r2SCAN+rVV10 run on trigonal ordered Mg3As1.5P0.5 (space group P-3m1) finished: modulus of rigidity = 29 GPa, Young's modulus E = 74 GPa
r2SCAN run on trigonal LiCaMgSbTe (space group P3m1) finished: modulus of rigidity = 26 GPa, Young's modulus E = 64 GPa
r2SCAN run on monoclinic Y5Ru2O12 (space group C2/m) finished: modulus of rigidity = 74 GPa, Young's modulus E = 195 GPa
r2SCAN run on WZ aluminium arsenide finished: modulus of rigidity = 44 GPa, Young's modulus E = 110 GPa [expt.: AlAs (F-43m): shear modulus = 44 GPa, Young's modulus = 116 GPa]
r2SCAN+D4 run on trigonal HfBi6Te2 (space group P-3m1) finished: modulus of rigidity = 14 GPa, Young's modulus E = 35 GPa
r2SCAN run on tetragonal Ca4LaIr (space group I4/m) finished: modulus of rigidity = 14 GPa, Young's modulus E = 36 GPa
r2SCAN run on N-melilite (Y2Si3O3N4) finished: modulus of rigidity = 102 GPa, Young's modulus E = 255 GPa
PBEsol run on monoclinic MnIrP8 (space group C2/c) finished: modulus of rigidity = 112 GPa, Young's modulus E = 272 GPa
r2SCAN run on monoclinic SiC3 (space group C2/m) finished: modulus of rigidity = 26 GPa, Young's modulus E = 70 GPa
r2SCAN run on rhombohedral lithium metavanadate (space group R3c) finished: modulus of rigidity = 46 GPa, Young's modulus E = 120 GPa
r2SCAN run on CaLuCuZn3As4 (space group P3m1) finished: modulus of rigidity = 37 GPa, Young's modulus E = 96 GPa
r2SCAN+rVV10 run on Ga2AsTe (space group P-3m1) finished: modulus of rigidity = 24 GPa, Young's modulus E = 59 GPa
r2SCAN+rVV10 run on zinc-blende magnesium selenide (space group F-43m) finished: modulus of rigidity = 17 GPa, Young's modulus E = 46 GPa
r2SCAN+rVV10 run on orthorhombic erbium trichloride (space group Pnnm) finished: modulus of rigidity = 13 GPa, Young's modulus E = 32 GPa
r2SCAN run on Ta2Nb2V7Ge (space group P-3m1) finished: modulus of rigidity = 72 GPa, Young's modulus E = 192 GPa
r2SCAN+rVV10 run on CsGaTe2 (space group C2/c) finished: modulus of rigidity = 6 GPa, Young's modulus E = 17 GPa
r2SCAN run on cubic CaNd3Te4 (space group Pm-3m) finished: modulus of rigidity = 27 GPa, Young's modulus E = 70 GPa
r2SCAN run on VCoAlB6 (space group Pbam) finished: modulus of rigidity = 102 GPa, Young's modulus E = 259 GPa
r2SCAN run on pyrite cobalt disulphide finished: modulus of rigidity = 66 GPa, Young's modulus E = 166 GPa
r2SCAN run on monoclinic BaLaThAu3Bi4 (space group Cc) finished: modulus of rigidity = 32 GPa, Young's modulus E = 83 GPa
r2SCAN run on hexagonal LiHg2 (space group P6_222) finished: modulus of rigidity = 5.7 GPa, Young's modulus E = 16.1 GPa
r2SCAN+rVV10 run on orthorhombic SrCd2Sb2 (space group Pnma) finished: modulus of rigidity = 15 GPa, Young's modulus E = 41 GPa
r2SCAN+U run on Ba10HgPtV6O24 (space group P-3) finished: modulus of rigidity = 27 GPa, Young's modulus E = 70 GPa
r2SCAN run on r-BN (space group R3m) finished: modulus of rigidity = 93 GPa, Young's modulus E = 226 GPa [expt.: BN (cubic, F-43m): shear modulus = 405 GPa (polycrystal, 298 K, binderless sintered, grain size 2-12 um); BN (hexagonal, P63/mmc): Young's modulus = 85.495 GPa (ceramic, 298 K, hot-pressed, parallel to pressing)]